Calculated properties

According to r2SCAN, 3C-SiC (F-43m) with N on 0.926% of the Si sites (4.5×10²⁰ cm⁻³) (periodic array of neutral dopants, at the undoped r2SCAN lattice, site symmetry 3m) (remark: not checked against measurements) has a mean nearest-neighbor distance of N of 1.804 Å, a shortest nearest-neighbor distance of N of 1.595 Å, a longest nearest-neighbor distance of N of 2.433 Å, a displacement of N from the lattice site of 0.34 Å, a magnetic moment per dopant of 1 μB and a mean nearest-neighbor distance of the replaced atom in the undoped host of 1.887 Å.
At the transition-state theory on RPBE//r2SCAN+rVV10 level, the ligand transfer F* + BCl3 → Cl* + BFCl2, which hands Cl to a top Al atom (originally bonded to 3 O and 3 F; already with 2 Cl in place of as many F) on fluorinated α-Al2O3(0001), with 15.3 F per nm² (1.37 nm² cell) (remark: r2SCAN+rVV10 missed its lab check on barriers; a lower path may exist; a surface atom is also pulled from its site; this method's largest rise lies between other states) shows a log10 of the rate of crossing the barrier in s⁻¹ (from the gas at 1 Torr, per free site, 150 °C) of -3.6, a log10 of the rate of crossing the barrier in s⁻¹ (from the gas at 1 Torr, per free site, 250 °C) of -2.1 and a log10 of the rate of crossing the barrier in s⁻¹ (from the gas at 1 Torr, per free site, 350 °C) of -1.0.
According to r2SCAN+rVV10, aniline adsorbed on amorphous Si3N4 with 4.3 NH2 and 4.3 NH per nm² (1.16 nm² cell) (remark: one patch of a glass that a learned potential made; the reference surface relaxed to a lower form; the slab has a lower form) has a change in the cell's dipole moment on adsorption (positive if its positive end points outward) of -0.28 e Å, a zero-point correction to the adsorption energy of 0.04 eV and a harmonic entropy of adsorption (250 °C, 1 bar) of -172 J/(mol K).
At the B2GP-PLYP-D3(BJ)//ωB97X-D3(BJ) level, dissociative electron attachment to gas-phase AlH$_{2}$(NiPr$_{2}$) yielding AlH(NiPr$_{2}$)⁻ + H (remark: not checked against measurements) shows a thermochemical threshold energy at 0 K of 2.55 eV.